Calculated properties

Within transition-state theory on optB88-vdW//r²SCAN+rVV10, HfCl4 adsorbed on a full inhibitor layer of bis(dimethylamino)dimethylsilane (bound by SiMe2(NMe2)2 + H* → SiC4H12N* + C2H7N; 1.7 per nm²) on amorphous HfO2 film surface with an areal OH density of 6.7/nm² (1.19 nm² cell) (remark: not checked against measurements; one patch of a glass that a learned potential made; with estimated vibrations) is found to have an Arrhenius Ea for molecular desorption at 250 °C of 2.14 eV, a log10 of the rate constant for non-dissociative desorption in s⁻¹ at 150 °C of -7.0, a log10 of the rate constant for non-dissociative desorption in s⁻¹ at 250 °C of -2.1 and a log10 of the rate constant for non-dissociative desorption in s⁻¹ at 350 °C of 1.2.
Within optB88-vdW//rev-vdW-DF2, the reaction Ni(CH3CH(CH3)NCHCHNC(CH3)CH3)(iPr-dad)* → Ni(iPr-dad)* + CH3CH(CH3)NCHCHNC(CH3)CH3* on Ni/Si-terminated NiSi(111) (iPr-dad: 1,4-diisopropyl-1,4-diazabutadiene) (remark: the same calculation in rev-vdW-DF2 missed its lab check; close to its periodic image, so may depend on the cell's size; the barrier may be far too high, as the path may not begin at the reactant's lowest pose; no saddle was found on the path) is found to have a top of the proposed energy profile, referenced to the adsorbed reactant of 0.82 eV.
Within PBEsol on HSE06 geometries, a Ni_Si center in diamond cubic silicon (charge +1, spin 1/2, about C3v symmetry, nucleus: Si with 4 Si at 2.35 to 2.37 Å, 3.92 Å from the atom with the most spin, mean of 3 alike) (remark: sensitive to the k-mesh; the isotropic part lacks core polarization) is found to have an isotropic HFCC of ²⁹Si of -17.2 MHz and an anisotropic HF interaction constant b for ²⁹Si (defined by A∥ = a + 2b) of -4.52 MHz.
Methylsilane adsorbed on amorphous SiO2 film surface with an areal OH density of 4.1/nm² (1.45 nm² cell) was studied in transition-state theory on ωB97M-V//r²SCAN+rVV10 (remark: not checked against measurements; one patch of a glass that a learned potential made; the slab has a lower form), where its Arrhenius Ea for molecular desorption at 250 °C equals 0.42 eV, its log10 of the rate constant for non-dissociative desorption in s⁻¹ at 150 °C equals 10.0, its log10 of the rate constant for non-dissociative desorption in s⁻¹ at 250 °C equals 11.0, its log10 of the rate constant for non-dissociative desorption in s⁻¹ at 350 °C equals 11.6 and its log10 of the rate constant for non-dissociative desorption in s⁻¹ at 450 °C equals 12.0.
An O atom (neighbours Zn at 1.92 Å (which has 4 O), In at 2.07 Å (5 O), In at 2.13 Å (4 O); 2.62 Å from the defect) at an O vacancy holding two H (charge +1; as one H on metal and a hydroxyl; the missing O was bonded to 1 In, 1 Ga and 1 Zn; nearest metals Ga at 1.7 Å, Zn at 2.0 Å, Zn at 2.9 Å, In at 3.0 Å and In at 3.6 Å) in low-density a-InGaZnO4 (ρ = 5.24 g/cm³) was studied in r²SCAN (remark: not checked against measurements; a learned potential made the glass), where its ¹⁷O a_iso equals -100 MHz, its ¹⁷O hyperfine coupling Axx (smallest-magnitude principal value) equals -88.0 MHz, its ¹⁷O hyperfine coupling Ayy (intermediate-magnitude principal value) equals -88.0 MHz and its ¹⁷O hyperfine coupling Azz (largest-magnitude principal value) equals -123 MHz.
Within RPBE//rev-vdW-DF2, breakdown of TiH(NH2)F already adsorbed on N/Ti-terminated TiN(100) into TiHF* and NH2* is found to have an ETS − EIS, with the adsorbed reactant as initial state of 1.61 eV.
Within GGA-PBEsol, Co solute at the (11-21)[1-100] symmetrical tilt grain boundary in hcp Ru (one solute atom per 0.84 nm²) (remark: only its sign in r2SCAN was checked against measurements) is found to have a solute-induced change in the work of separation per solute atom in the Rice-Wang model, lowest-energy site on either fracture surface (negative = embrittling) of -0.29 eV.
Within scalar-relativistic MP2, a pair of neutral Mg and S atoms in vacuum (lowest electronic state found, relative to the separate atoms) (remark: not checked against measurements) is found to have an energy relative to the separated atoms at R = 0.4 Å of 935.4 eV, an energy relative to the separated atoms at R = 0.45 Å of 720.1 eV, an energy relative to the separated atoms at R = 0.5 Å of 539.1 eV, an energy relative to the separated atoms at R = 0.6 Å of 301.7 eV, an energy relative to the separated atoms at R = 0.7 Å of 178.0 eV and an energy relative to the separated atoms at R = 0.8 Å of 111.0 eV.
an intermediate complex in the ligand exchange RuOF4 + AlCl3 → RuOClF3 + AlCl2F in the gas phase (singlet, with both the old and the new bonds) was studied in PBE0-D3(BJ)//ωB97X-D3(BJ) (remark: not checked against measurements), where its enthalpy relative to the separated reactants at 298 K equals -113.1 kJ mol⁻¹.
Within r²SCAN+rVV10, acetic acid adsorbed on bare monoclinic ZrO2(-111) (coverage 0.75 per nm², intact) (remark: at best metastable, as a reacted form is lower in r2SCAN+rVV10) is found to have a d_min(O_ads-Zr_surf) of 2.09 Å, a d_min(C_ads-O_surf) of 1.43 Å, a largest adsorption-induced change in C-O bond length of 0.139 Å, a maximum change in C–C bond length upon adsorption of 0.010 Å and a largest adsorption-induced change in C-H bond length of 0.009 Å.
An Ir_Zn center in zincite (zinc oxide) was studied in DD-RSH-CAM, where its shortest Ir–O separation, defect charge 0 equals 2.10 Å and its displacement of Ir from the lattice site in charge state 0 equals 0.17 Å.
the reaction Si2H6* + Br* → SiH3SiH2* + HBr* on Si-terminated C54-TiSi2(111) was studied in harmonic transition-state theory on optB88-vdW//rev-vdW-DF2 (remark: the same calculation in rev-vdW-DF2 missed its lab check on barriers), where its log10 of the forward rate constant in s⁻¹ at 200 °C, per site at unit coverages equals 2.0, its log10 of the forward rate constant in s⁻¹ at 300 °C, per site at unit coverages equals 3.8, its log10 of the forward rate constant in s⁻¹ at 400 °C, per site at unit coverages equals 5.2 and its 300 °C reverse rate constant per site at unit coverages, log10(k/s⁻¹) equals 10.5.